Calculated properties

formula & system & method & remark & average length of the bonds undergoing the stretching vibration [Å] \\
\hline
amorphous SiO2 with 4.1 OH per nm² & band of the symmetric Si-Cl stretch of Cl bonded to Si (mixed with the torsion of OH bonded to Si; skeletal bend at Si bonded to two Cl and two O; one mode per cell) at the reacting site after the step O-H* + O-SiCl3* → (O)2SiCl2* + HCl (earlier: SiCl4 binds at O-H and loses Cl as HCl), 1.5 nm² cell & GGA-PBEsol & one small patch, and a learned potential made the glass; the product may have lower forms & 2.022 \\
otherwise H-covered Si(110) & band of the symmetric Si-H stretch of SiH3 bonded to Ge (2 modes per cell) at the reacting site after the step Si2H6(g) → SiH3* + SiH3* (at two bonded surface atoms (bare Ge and bare Ge)), 1.3 nm² cell & GGA-PBEsol & the product may have lower forms & 1.501 \\